Formula; System; Method; Remark; Mean energy of the Ti d level in the conduction band (above the valence band edge) [eV]; Bottom of the Ti d level in the conduction band (above the valence band edge) [eV]; Top of the Ti d level in the conduction band (above the valence band edge) [eV]; Filling of the Ti d level in the conduction band [%]; Share on Ti of the Ti d level in the conduction band [%]
SiC (polytype 3C, space group F-43m, dopant Ti, C-site dopant occupancy 6.25%, concentration 3.0×10²¹ cm⁻³); non-SOC calculation, ordered array of charge-neutral dopants, undoped r2SCAN cell parameters, dopant point group 3m; LAK on r2SCAN geometries; "not checked against measurements; the valence band edge is ill-defined"; 3.92; 2.64; 6.65; 0.0; 42